Computed values

the gas-phase reaction AlH3(NH3) → AlH3 + NH3 was studied in ωB97M(2)//PBE0-D3(BJ) (remark: this method missed its lab check), where its BDE at 298 K equals 112.9 kJ/mol.
aqueous-phase scission of the silicon–nitrogen bond in Si(CH3)(NH2)2-NHSiH3 (a molecular model for SiCN) by HF (3 additional explicit H₂O, etchant at 1 mol L⁻¹, associative reaction path) was studied in r2SCAN-D4/SMD//B3LYP-D4 (remark: this method missed its lab check; in ωB97M-V/SMD it lies below a neighboring minimum, so is no barrier from that side), where its free energy of the fifth transition state (hydrogen transfer) with respect to the isolated reactants at 25 °C equals -19.2 kJ/mol.
Within r2SCAN+rVV10, the etch step (*N)SiF3 + H2O(g) → *NH + SiF3(OH)(g) (H2O breaking the last Si-N back bond; once the site has reacted with 2 HF; the site also has a dative bond to *NH2) on a-Si3N4 with 4.3 NH2/nm² and 4.3 NH/nm² (initial d(Si–F) = 1.61, 1.61 and 1.63 Å, d(Si–N) = 1.73 and 2.15 Å at the reacting Si, 1.73 Å bond cleaved, 1.16 nm² supercell) (remark: its edge-sharing tetrahedra may be unusually reactive; one patch of a glass that a learned potential made; one site of one small amorphous model; the surface is metastable, as it has a lower form) is found to have a computed band gap E_g of the thin slab after reaction (surface states included, any gas-phase product removed) of 3.87 eV.
Within r2SCAN on r2SCAN+rVV10 geometries, a C atom (bonded to 3 H and C) of intact adsorbed MeCHO on hydroxylated monoclinic HfO2(-111), with 2.3 terminal OH and 2.3 bridging OH per nm² (coverage 0.76 per nm²) (remark: a bond of the surface opens) is found to have an initial-state Bader charge of C (no core hole) of -0.01 e, a Bader charge on C in the core-hole state, including the charge of the hole of -1.13 e and an adsorbate's uptake of Bader electrons in response to core ionisation (overstates the charge transfer) of 0.21.
N2 adsorbed on Hf/N-terminated HfN(100) was studied in rev-vdW-DF2 (remark: the program warned about an electronic state), where its ΔZPE_ads equals 0.04 eV, its adsorbate net charge from Bader charge analysis equals -0.35 e, its work function change upon adsorption at one adsorbate per 1.03 nm² equals 0.31 eV and its highest adsorbate normal-mode frequency (harmonic approximation) equals 2037 1/cm.
Si(nPr)(OMe)3 adsorbed on TiN(111), with a full layer of O in the places of the next N, and H on one O in three (non-dissociative adsorption, θ = 0.62 nm⁻²) was studied in r2SCAN+rVV10 (remark: an idealized termination), where its Q_Bader(adsorbate), net equals 0.06 e and its Δφ upon adsorption equals -0.40 eV.
the gas-phase reaction [Cd(NMe2)2]2 → 2 Cd(NMe2)2 was studied in ωB97M(2)//PBE0-D3(BJ) (remark: not checked against measurements), where its Δ_dissH(298 K) equals 137.8 kJ/mol.
Within r2SCAN on r2SCAN+rVV10 geometries, an O atom (in C3H9O3Si; bonded to C and Si; one of 2 alike) of the adsorbed product of the step O-H* + SiPh(OMe)3 → O-Si(OMe)3* + C6H6 on a-SiO2 (4.1 OH/nm²) (adsorbate coverage of 0.69 per nm²) (remark: one small patch, and a learned potential made the glass; the surface is metastable, as it has a lower form; the product may have lower forms) is found to have an initial-state Bader charge of O (no core hole) of -1.39 e, a Bader charge on O in the core-hole state, including the charge of the hole of -0.77 e, an adsorbate's uptake of Bader electrons in response to core ionisation (overstates the charge transfer) of 0.08 and a spread of initial-state O 1s binding-energy shifts over like sites (maximum minus minimum) of 0.08 eV.